DFT results

| formula | space group | system | functional | remark | result | lab value |
|---|---|---|---|---|---|---|
| Ir2ZnGa | Fm-3m | neutral Ir-on-Zn antisite, 32-atom cell | r²SCAN | - | mean density of states in a window of roughly ±0.4 eV centred on E<sub>F</sub> 0.312 states/eV per atom | - |
| Sc<sub>3</sub>RhAl<sub>3</sub>Sn<sub>2</sub> (10-10) surface | P-62m | 18.0 Å thick film | r²SCAN | - | theoretical band-gap energy 0.00 eV | - |
| Zr<sub>3</sub>Co<sub>2</sub>Ga<sub>4</sub> | C2/m | - | MACE-MPA-0 (machine-learned potential) | - | E<sub>f</sub> -0.52 eV/atom | - |
| InBiTe | Pnma | - | MACE-MPA-0+D3(BJ) (machine-learned potential) | doubtful: it relaxed to a cell whose proportions differ from the given one's by over 8% | E<sub>f</sub> -0.20 eV/atom | - |
| LaFAt2 | R3m | sheet, 1 layer | r2SCAN+D3(BJ) | - | electron affinity χ 3.50 eV | - |
| CaFeTaO<sub>5</sub> | C2/c | V<sub>O</sub><sup>×</sup> center (site 1 of 3), calculated in a cell of 32 atoms | GGA-PBEsol | - | maximum host-atom displacement 0.708 Å | - |
| Ti<sub>4</sub>CoAg | P4/mmm | V<sub>Ag</sub><sup>×</sup> center, 24-atom supercell, referenced to the pure elements | GGA-PBEsol | - | E<sub>f</sub> 1.66 eV | - |
| ScZrInGa | P4mm | - | PET-MAD-S 1.6 (machine-learned potential) | - | C<sub>44</sub> 56.74 GPa; ν<sub>H</sub> 0.286; longitudinal sound velocity v<sub>l</sub> (polycrystalline) 4.509 km s⁻¹; aggregate shear-wave velocity V<sub>S</sub> 2.468 km s⁻¹; elastic-constant Debye temperature T<sub>D</sub> 300.3 K | - |
| Ag2SiTe3 | Cc | (010) surface, 13.3 Å film | MS0 | doubtful: it includes the strain energy of another functional's geometry | specific surface energy 0.31 J m⁻² | - |
| LaPt2Zn3 | P6/mmm | - | r²SCAN | - | unit-cell edge length a 5.465 Å; unit cell dimension c 4.205 Å | - |
| TeO2 | C2/c | Fe substituting for Te, 1 in 8 | r2SCAN+rVV10 | - | theoretical largest spacing between adjacent energy levels near the Fermi level 1.000 eV; theoretical E<sub>LUMO</sub> − E<sub>HOMO</sub> 1.000 eV | undoped TeO2 (P41212): optical gap = 3.5 eV |
| AuCoO<sub>2</sub> (11-20) surface | R-3m | 10.0 Å thick film | r²SCAN | - | specific surface energy 1.36 J m⁻² | - |